HZO (HfZrO₄) (I4̄m2, no. 119), at 5 GPa
functional: PBEsol
frequency of the lowest Γ-point optical mode (negative values denote imaginary frequencies): 119.0 cm⁻¹
direction-averaged lattice contribution to the thermal conductivity at 300 K: 10.93 W/(m K)
lattice thermal conductivity perpendicular to the c axis at 300 K: 13.82 W/(m K)
c-axis κ_lat at 300 K: 5.145 W/(m K)
Tr(κL)/3 at 300 K with zero isotopic mass variance: 10.98 W/(m K)

Li₅H₄F (C2/m, no. 12)
functional: PBEsol
cell volume per atom: 8.0 A^3/atom

cadmium mercury zinc telluride (CdHg₂ZnTe₄) (P4̄m2, no. 115), +1% isotropic strain within the (110) plane
functional: HSE06
out-of-plane strain normal to (110): -1.250 %

titanium gold nitride (Ti₃AuN) (Pm3̄m, no. 221), +3% isotropic strain within the (001) plane
functional: r2SCAN
frequency of the lowest Γ-point optical mode (negative values denote imaginary frequencies): 120.1 cm⁻¹

intermetallic Mg₈Cu₂AlZn (P422, no. 89)
functional: SevenNet-l3i5 (machine-learned potential)
remark: without LO-TO splitting
top zone-centre optical mode: 287 cm⁻¹

TaSbO₅ (P4/nmm, no. 129)
functional: PBEsol
cell volume per atom: 14.0 A^3/atom

intermetallic Ti₆ZnGa (Pm3̄, no. 200)
functional: HSE06
incompressibility: 121 GPa

RbCdBiBr3Cl3 (P1)
functional: r2SCAN
cell volume per atom: 35.9 A^3/atom

zinc indium tin nitride (ZnIn₂SnN₄) (I4̄, no. 82)
functional: MACE-MPA-0 (machine-learned potential)
remark: without LO-TO splitting
top zone-centre optical mode: 584 cm⁻¹

intermetallic Ba₂CdIn (Fm3̄m, no. 225), fixed Ba₂ZnIn cell
functional: PBEsol
DOS near EF (about ±0.2 eV): 0.693 states/eV per atom
mean magnitude of the group velocity on the Fermi surface: 5.179 10⁵ m/s

indium gallium aluminum antimonide (In₃GaAlSb₅) (R3m, no. 160), [0001]–[11̄00] shear strain: +4.5%
functional: HSE06
computed VBM–CBM gap: 0.27 eV

MgScNO (P4/mmm, no. 123), [001] axis strained uniaxially by -1.2%
functional: LDA
cell volume per atom: 10.1 A^3/atom